GGA-PBE predicts that a freestanding sheet of PtSSe (180°-twisted bilayer, Se-on-Pt stacking) (remark: doubtful) has a VBM depth below vacuum of 6.01 eV.
PBE+D3(BJ) gives a sheet of CdF2 a VBM depth below vacuum of 8.79 eV.
PBE+D3(BJ) predicts that a sheet of Bi2Se2Te (two layers, parallel, Se over Se) has a VBM depth below vacuum of 5.63 eV.
GGA-PBE predicts that a freestanding sheet of CdI2 has a VBM depth below vacuum of 6.27 eV.
rVV10 gives a sheet of SnS2 (two layers, parallel, S over S) a VBM depth below vacuum of 6.84 eV.
SCAN gives a freestanding sheet of InGaS2 (remark: doubtful) a VBM depth below vacuum of 6.46 eV.
rev-vdW-DF2 gives a freestanding sheet of Si3H (180°-twisted bilayer, H-on-H stacking) a VBM depth below vacuum of 4.82 eV.
DFT-LDA predicts that a freestanding sheet of In2SeS (remark: doubtful) has a VBM depth below vacuum of 6.49 eV.
rVV10 gives a freestanding sheet of BiSbSe2Te (two monolayers in the same orientation, selenium above selenium) a VBM depth below vacuum of 5.62 eV.
HSE06@PBE gives a freestanding sheet of InGaSeTe (remark: doubtful) a VBM depth below vacuum of 5.78 eV.
HSEsol predicts that a sheet of BiAsSe2Te (two layers, parallel, Te over Bi) (remark: doubtful) has a VBM depth below vacuum of 6.18 eV.
PBEsol+D3(BJ)+SOC predicts that a sheet of CuI (two layers, parallel, I over Cu) has a VBM depth below vacuum of 4.42 eV.
DFT-LDA gives a sheet of PtSe2 (two layers, turned 180°, Se over a deeper Se) (remark: doubtful) a VBM depth below vacuum of 5.10 eV.
PBE+D3 gives a freestanding sheet of InS (180°-twisted bilayer, S-on-S stacking) a VBM depth below vacuum of 6.20 eV.
PBE+D3 gives a sheet of Bi2Se3 (two layers, turned 180°, Se over Bi) a VBM depth below vacuum of 5.68 eV.
GGA-PBE gives a freestanding sheet of WSSe (180°-twisted bilayer, S-on-W stacking) (remark: doubtful) a VBM depth below vacuum of 4.24 eV.
PBE+D3 predicts that a freestanding sheet of Zn2PI (remark: doubtful) has a VBM depth below vacuum of 4.40 eV.
PBE+D3 predicts that a freestanding sheet of Bi2SeTe2 has a VBM depth below vacuum of 5.35 eV.
r²SCAN+rVV10 predicts that a freestanding sheet of WSeTe (180°-twisted bilayer, Se-on-Te stacking) (remark: doubtful) has a VBM depth below vacuum of 4.09 eV.
rev-vdW-DF2 gives a sheet of InSe a VBM depth below vacuum of 6.20 eV.
rev-vdW-DF2 predicts that a sheet of GeBiSbTe4 (remark: doubtful) has a VBM depth below vacuum of 5.38 eV.
rSCAN predicts that a sheet of Ga2SeS (two layers, turned 180°, S over a hollow) (remark: doubtful) has a VBM depth below vacuum of 5.77 eV.
PW91 predicts that a freestanding sheet of WS2 (bilayer, parallel stacking, S over W) (remark: doubtful) has a VBM depth below vacuum of 5.33 eV.
GGA-PBE gives a freestanding sheet of WTe2 (bilayer, parallel stacking, Te over W) (remark: doubtful) a VBM depth below vacuum of 4.68 eV.
HSE06@PBE gives a freestanding sheet of AsSbSe2Te (two monolayers in the same orientation, selenium above selenium) (remark: doubtful) a VBM depth below vacuum of 5.51 eV.
revPBE+D3(BJ) gives a sheet of Zn2PBr (two layers, turned 180°, Br over Zn) (remark: doubtful) a VBM depth below vacuum of 3.96 eV.
HSE06@PBE gives a sheet of SiSSe (two layers, turned 180°, Se over Se) (remark: doubtful) a VBM depth below vacuum of 6.37 eV.
PBE+D3 gives a freestanding sheet of BeSiCS (bilayer, parallel stacking, S over Be) (remark: doubtful) a VBM depth below vacuum of 4.89 eV.
PBEsol+D3 gives a freestanding sheet of BiInSeTe2 (180°-twisted bilayer, Te-on-Se stacking) (remark: doubtful) a VBM depth below vacuum of 5.47 eV.
PBE+SOC predicts that a freestanding sheet of MoSe2 (180°-twisted bilayer, Se-on-Mo stacking) has a VBM depth below vacuum of 5.03 eV.
rev-vdW-DF2 gives a sheet of CdCl2 a VBM depth below vacuum of 8.13 eV.
PBE+D3(BJ) gives a sheet of MoSTe (two layers, turned 180°, S over Te) (remark: doubtful) a VBM depth below vacuum of 3.32 eV.